First-principles data

- monoclinic strontium rhodium germanide (Sr2RhGe2) [C2/m]: r2SCAN meta-GGA average interband ε₂ between 800 and 2500 nm 18
- rhombohedral La2(SeO4)3 [R-3c]: r2SCAN meta-GGA in-plane (ab) hole effective mass 11 mₑ, effective mass of holes in the c direction 8.6 mₑ
- monoclinic BaSrMgSi2O7 [P2_1]: r2SCAN shifted to the HSE06 gap threshold energy for direct absorption of 1 per micrometer 6.82 eV, calculated absorption onset relative to the band gap 0.52 eV, threshold energy for direct absorption of 10 per micrometer 7.56 eV, α_dir(589 nm) 0.00 per μm, η_max of an ideal 0.5 μm thick solar cell (direct transitions only) 0.0 %
- Tl2TiCl4F2 [C2/m]: r2SCAN meta-GGA non-SOC r2SCAN band gap 2.18 eV
- monoclinic Y4CS [P2/m]: r2SCAN meta-GGA elastic stiffness constant C44 44.6 GPa, elastic stiffness constant C55 21.7 GPa, elastic stiffness constant C66 24.9 GPa, elastic stiffness constant C15 11.1 GPa, elastic stiffness constant C25 -6.0 GPa, elastic stiffness constant C35 -16.1 GPa
- monoclinic V-Fe-Rh compound VFe5Rh6 [P2/m]: r2SCAN meta-GGA saturation magnetization 1.42 T, spin polarization at E_F -63 %
- monoclinic Li2CoP2O7 [C2/c]: r2SCAN+U Weiss constant θ -8.0 K
- V2Co [P42/mnm]: r2SCAN meta-GGA calculated E_gap 0.0 eV
- orthorhombic tantalum nickel selenide (Ta2Ni3Se8) [Pbam]: r2SCAN meta-GGA B/G 1.29, longitudinal wave velocity 3.08 km s⁻¹, shear sound velocity 1.90 km s⁻¹, v_m 2.09 km s⁻¹, T_D 224 K, minimum lattice thermal conductivity 0.49 W/(m·K)
- orthorhombic AsPO4 [Pnma]: r2SCAN+rVV10 inverse volume compressibility 33.1 GPa
- tetragonal rubidium gold chloride (Rb5AuCl4) [I4/mmm]: r2SCAN+rVV10 band gap pressure coefficient -63.8 meV/GPa, calculated volume deformation potential of the band gap a_V 1.10 eV, calculated derivative of the smallest direct gap with respect to ln V 1.10 eV, inverse volume compressibility 17.2 GPa
- monoclinic Co-Ni compound CoNi2 [Pm]: r2SCAN meta-GGA density of states at the Fermi level 1.14 per eV per atom